When Cr on Mo's site in MoN (space group Pnma) is calculated with r²SCAN (remark: not checked against measurements; the perfect host can distort, which makes this less sure), the dissolution energy of Cr with elemental bulk Cr and Mo as reference states is 0.01 eV.
When gaseous Ge(allyl)2 (name: bis(allyl)germanium) is calculated with G0W0@ωB97X-D3(BJ)//ωB97X-D3(BJ), the binding energy of occupied level 13 counted down from the HOMO, degenerate levels counted once is 18.3 eV and the binding energy of occupied level 14 counted down from the HOMO, degenerate levels counted once is 18.8 eV.
We ran HSE on the Mg–Fe complex (Mg_Ga–Fe_Ga) in monoclinic Ga₂O₃ (most stable geometry for each charge state) (remark: the supercell may bias an open shell's anisotropy; not checked against measurements) and found that its thermodynamic transition level ε(+1/0) relative to the valence band maximum at a hydrostatic volumetric strain of -1.5% is 0.689 eV, its thermodynamic transition level ε(+1/0) relative to the valence band maximum at a hydrostatic volumetric strain of +1.5% is 0.597 eV, its (+1/0) charge transition level above the VBM at -2% biaxial strain in the (001) plane is 0.752 eV, its (+1/0) charge transition level above the VBM at +2% biaxial strain in the (001) plane is 0.438 eV, its ε(+1/0) − E_VBM under [100] uniaxial stress at -1% strain is 0.697 eV and its ε(+1/0) − E_VBM under [100] uniaxial stress at +1% strain is 0.583 eV.
We ran PBEsol on HSE06 geometries on interstitial H (charge 0; spin moment 1 μB; 1.1 Å into the amorphous SiO2 from the interface at the Si face (0001) of 4H-SiC; nearest its centre are H at 0.0 Å, C at 1.1 Å and H at 1.8 Å) in a stack of nitrided SiO2 on the polar faces of 4H-SiC (remark: atoms' shifts narrowly missed their lab check; one small model of the interface) and found that its defect-induced C 1s BE shift in the initial-state approximation (one atom, 1.1 Å from the defect center) is -0.86 eV, its change in Si 2p binding energy on introducing the defect (initial-state model, single atom, lower in value of 2 kinds of site 2.5 Å from the defect centre) is -0.13 eV, its defect-induced chemical shift of the silicon 2p binding energy (initial state, one atom, higher-valued of 2 environments at 2.5 Å from the defect centre) is -0.06 eV, its defect-induced Si 2p BE shift in the initial-state approximation (one atom, 2.6 Å from the defect center) is -0.37 eV, its defect-induced C 1s BE shift in the initial-state approximation (one atom, 2.7 Å from the defect center) is 0.63 eV and its defect-induced O 1s BE shift in the initial-state approximation (one atom, 2.8 Å from the defect center) is -0.02 eV.
When substitutional Ru on Ni sites at the (111) twin boundary of MnP-type NiSi (A = 1.14 nm² per solute) is calculated with r²SCAN (remark: not checked against measurements; the cut leaves faces that lie above the crystal's plain ones), the Rice-Wang ΔW_sep per solute, no solute migration to a better surface site after cleavage (< 0 embrittling) is 0.92 eV, the change in ideal work of separation per area, solute remaining where cleavage leaves it is 0.13 J m-2 and the segregation energy at the free surface without solute redistribution after cleavage, zero at a substitutional site in bulk NiSi (negative = segregates) is 0.59 eV.
We ran r²SCAN on the 11 O atoms (those within 4 Å of the defect) at an O vacancy (charge +2; the missing O was bonded to 1 Ga and 3 Zn; nearest metals Zn at 2.2 Å, Zn at 2.3 Å, Zn at 2.3 Å, Ga at 2.7 Å and Zn at 3.2 Å) in In-Ga-Zn oxide (amorphous, 1:1:2 metal atomic ratio) (remark: not checked against measurements; a learned potential made the glass; without the cell's charged background, about 0.2 eV higher per unit of positive charge) and found that its mean initial-state ΔEB(O 1s) relative to the same atoms with no defect is 0.39 eV.
We ran RPBE on r2SCAN geometries on substitutional In on the Ru site in amorphous Ru₃₇Ta₃₇N₂₆ (site-averaged) (remark: not checked against measurements; a learned potential made the glass; only 2 sites gave a value) and found that its substitutional defect formation energy (bulk In and bulk Ru reservoirs) is 0.94 eV.
When the H–Ca complex (Hᵢ–Ca_Al) in α-Al₂O₃ (charge -1, spin 1/2, about C1 symmetry, nucleus: O with 3 Al at 1.84 to 1.92 Å, 1 H at 2.00 Å and 1 Ca at 2.29 Å, 2.0 Å from the atom with the most spin) is calculated with r2SCAN on HSE06 geometries (remark: this charge is never the stable one), the nuclear quadrupole coupling constant of ¹⁷O is 3.17 MHz and the ∫(ρ↑ − ρ↓) dV over the atom's Voronoi cell is 0.077 electrons.
We ran LAK ΔSCF on r2SCAN geometries on an O atom (of a hydroxyl; neighbours In at 2.17 Å (which has 6 O), In at 2.20 Å (6 O), In at 2.44 Å (6 O); H at 1.020 Å; 1.02 Å from the defect) at interstitial H (charge +1; as a hydroxyl; nearest metals In at 2.5 Å, In at 2.6 Å, In at 2.8 Å, Ga at 2.8 Å and In at 3.1 Å) in amorphous In-Ga oxide (In:Ga = 2:1) (remark: a learned potential made the glass; without the cell's charged background, about 0.2 eV higher per unit of positive charge) and found that its O 1s chemical shift in binding energy, referenced to the average of all O sites in the defect-free film is 1.33 eV.
We ran r²SCAN on O on F's site next to interstitial F in CaF2 (space group Fm-3m) (charge 0, C3v symmetry, local vibrational mode: the only one found about its light atoms, mainly a stretch of F-O) (remark: the ground state's spin is unsure; the defect has a further local mode, which wasn't calculated) and found that its harmonic frequency ω is 889 cm-1 and its harmonic wavenumber after ¹⁶O → ¹⁸O isotopic substitution of the defect's oxygen is 862 cm-1.
When H hopping between interstitial positions in Ta₅N₆ (space group P6₃/mcm) (tunneling neglected, direction not specified) is calculated with r2SCAN + harmonic transition-state theory (remark: not checked against measurements; the real crystal is probably full of vacancies, unlike this ideal one; most of the impurity would be trapped at vacancies, so a measured diffusivity would be lower), the DD/DH at 100 °C is 0.20, the DD/DH at 400 °C is 0.39 and the DD/DH at 800 °C is 0.53.
We ran ωB97M-V//ωB97X-D3(BJ) on the gas-phase reaction Y(OAc)₃⁻ → Y(OAc)₂⁻ + OAc (remark: not checked against measurements; the ion is at best metastable) and found that its energy change on dissociation at 0 K is 5.50 eV.
We ran r2SCAN ΔSCF on r2SCAN+rVV10 geometries on a C atom (in C4H10AlO; bonded to 3 H and C; one of 2 alike) of the adsorbed product of the step AlMe2(OiPr) → AlMe(OiPr)* + Me* on clean β-Si₃N₄(0001) surface (surface coverage 0.67 nm⁻²) (remark: its lab check passed, but had no case like this; the surface is metastable, as it has a lower form; the product may have lower forms) and found that its C 1s core ionization energy (relative to the vacuum level of the surface with no adsorbate, calibrated using one experimental peak) is 290.62 eV.
When an O atom (bonded to 4 In at 2.14 to 2.48 Å) in amorphous In2O3 (defect-free, quenched sample 7) is calculated with LAK on r2SCAN geometries (remark: such values missed their lab check; a learned potential made the glass), the ¹⁷O quadrupolar coupling constant C_Q is 4.98 MHz.
When the reaction SiH3Cl(g) → SiH3* + Cl* (dissociative adsorption; SiH3 goes to the Ge atom and Cl to the Sn atom) at neighbouring atoms of two dimers in one row (bare Ge and bare Sn) on hydrogen-passivated (2×1) reconstruction of the germanium (001) surface, outside the reaction site (surface supercell of 2.56 nm²) is calculated with RPBE//r2SCAN+rVV10 (remark: r2SCAN+rVV10 missed its lab check on barriers), the Ea from the adsorbed state is 0.68 eV, the ETS − E(separated reactants) is 0.82 eV, the barrier for the reverse reaction is 1.69 eV and the overall activation energy, largest rise from any state to a later one is 0.82 eV.
When the reaction Co(EtCp)2(g) + 5 CH3CH2OH(g) → Co(s) + 5 CH3CHO(g) + 7 C2H4(g) is calculated with rev-vdW-DF2 (remark: this method missed its lab check, putting depositions too far uphill), the ΔE_rxn (electronic) is 6.35 eV, the Gibbs free energy change at 200 °C for gaseous reactants and products each at 1 bar is 0.66 eV, the Gibbs free energy change at 300 °C for gaseous reactants and products each at 1 bar is -0.36 eV and the Gibbs free energy change at 400 °C for gaseous reactants and products each at 1 bar is -1.36 eV.